At the r²SCAN+rVV10 level, K2MgH4 (I4/mmm) shows a crystal density of 1.66 g/cc, a formation energy ΔEcp relative to the most competing phases of -5 meV per atom and an E_coh per atom of 2.23 eV/atom. At the r²SCAN level, beta-MoSi2 (P6222) shows a crystal density of 6.33 g/cc, a formation energy ΔEcp relative to the most competing phases of 30 meV per atom and an E_coh per atom of 5.43 eV/atom. When it is measured, the density is 6.32 g/cm³ (β, CrSi2 type). At the r²SCAN level, rhombohedral HgCs4P2 (#166) shows a crystal density of 4.16 g/cc, a formation energy ΔEcp relative to the most competing phases of -75 meV per atom and an E_coh per atom of 1.91 eV/atom. According to r²SCAN, scheelite-type NaLaMo2O8 (I-4) has a crystal density of 4.83 g/cc, a formation energy ΔEcp relative to the most competing phases of -35 meV per atom and an E_coh per atom of 5.88 eV/atom. Measurements on NaLaMo2O8 (scheelite, I41/a) find a density of 4.79 g/cm³ (single crystal). At the r²SCAN level, orthorhombic Zr2ScCTe (#63) shows a crystal density of 6.49 g/cc, a formation energy ΔEcp relative to the most competing phases of 69 meV per atom, an E_coh per atom of 5.97 eV/atom and an electronic DOS g(EF) of 0.43 per eV per atom. At the r²SCAN+rVV10 level, rhombohedral YI (#166) shows a crystal density of 5.06 g/cc, a formation energy ΔEcp relative to the most competing phases of 23 meV per atom, an E_coh per atom of 3.99 eV/atom and an electronic DOS g(EF) of 0.56 per eV per atom. According to r²SCAN, orthorhombic Li2RbCsO2 (#71) has a crystal density of 3.18 g/cc, a formation energy ΔEcp relative to the most competing phases of 101 meV per atom and an E_coh per atom of 3.15 eV/atom. According to r²SCAN+rVV10, wurtzite LiBr (P63mc) has a crystal density of 2.95 g/cc, a formation energy ΔEcp relative to the most competing phases of 13 meV per atom and an E_coh per atom of 3.27 eV/atom. Measurements on LiBr (Fm-3m) find a cohesive energy of 622.48 kJ/mol (298 K). Measurements on LiBr (NaCl structure, Fm-3m) find a density of 3.464 g/cm³. At the r²SCAN level, TiPt2Al3 (Pn-3m) shows a crystal density of 8.14 g/cc, a formation energy ΔEcp relative to the most competing phases of 135 meV per atom, an E_coh per atom of 5.33 eV/atom and an electronic DOS g(EF) of 0.90 per eV per atom. According to r²SCAN+rVV10, rhombohedral Sc2S3O12 (#167) has a crystal density of 2.55 g/cc, a formation energy ΔEcp relative to the most competing phases of -307 meV per atom and an E_coh per atom of 5.33 eV/atom. As measured, Sc2S3O12 (rhombohedral, R-3) has a density of 2.565 g/cm³ (powder, X-ray). According to r²SCAN, rhombohedral Pt3Mg2O8 (#166) has a crystal density of 8.29 g/cc, a formation energy ΔEcp relative to the most competing phases of 27 meV per atom and an E_coh per atom of 4.67 eV/atom. According to r²SCAN+rVV10, hexagonal TiZrTe2 (#187) has a crystal density of 7.27 g/cc, a formation energy ΔEcp relative to the most competing phases of 46 meV per atom, an E_coh per atom of 4.88 eV/atom and an electronic DOS g(EF) of 0.17 per eV per atom. At the r²SCAN level, trigonal CuLu2NaO4 (#164) shows a crystal density of 7.57 g/cc, a formation energy ΔEcp relative to the most competing phases of 25 meV per atom and an E_coh per atom of 5.94 eV/atom. At the GGA-PBE level, cubic AlPtV (#216) shows a crystal density of 8.88 g/cc, a formation energy ΔEcp relative to the most competing phases of 194 meV per atom, an E_coh per atom of 5.33 eV/atom and an electronic DOS g(EF) of 0.02 per eV per atom. According to r²SCAN, monoclinic Cr2NiSe3S (#8) has a crystal density of 5.67 g/cc, a formation energy ΔEcp relative to the most competing phases of 16 meV per atom and an E_coh per atom of 3.89 eV/atom. At the r²SCAN+D4 level, triclinic Sb3AsO2S4 (#1) shows a crystal density of 4.55 g/cc and a formation energy ΔEcp relative to the most competing phases of 16 meV per atom. At the GGA-PBEsol level, cubic Au2ZrY (#225) shows a crystal density of 11.47 g/cc and an electronic DOS g(EF) of 1.08 per eV per atom. At the r²SCAN level, BaZr2SnO6 (R3m) shows a crystal density of 5.96 g/cc, a formation energy ΔEcp relative to the most competing phases of 98 meV per atom and an E_coh per atom of 6.49 eV/atom. According to r²SCAN, tetragonal SnGa2Au2 (#139) has a crystal density of 11.00 g/cc, a formation energy ΔEcp relative to the most competing phases of 117 meV per atom, an E_coh per atom of 3.24 eV/atom and an electronic DOS g(EF) of 0.40 per eV per atom. At the r²SCAN level, hexagonal Al2Ac (#194) shows a crystal density of 6.35 g/cc, a formation energy ΔEcp relative to the most competing phases of 90 meV per atom, an E_coh per atom of 3.95 eV/atom and an electronic DOS g(EF) of 0.68 per eV per atom. According to r²SCAN, monoclinic MgS2C2N2 (#6) has a crystal density of 1.92 g/cc, a formation energy ΔEcp relative to the most competing phases of 268 meV per atom and an E_coh per atom of 4.85 eV/atom. According to r²SCAN+rVV10, tetragonal Bi2BaSb (#123) has a crystal density of 8.68 g/cc, a formation energy ΔEcp relative to the most competing phases of 101 meV per atom, an E_coh per atom of 3.08 eV/atom and an electronic DOS g(EF) of 0.50 per eV per atom. According to r²SCAN, Chevrel-phase Mo6NaSe8 has a crystal density of 6.36 g/cc, a formation energy ΔEcp relative to the most competing phases of 20 meV per atom, an E_coh per atom of 4.38 eV/atom and an electronic DOS g(EF) of 0.59 per eV per atom. At the r²SCAN level, Cu2W2O6Se (Fd-3m) shows a crystal density of 7.92 g/cc and an E_coh per atom of 5.54 eV/atom.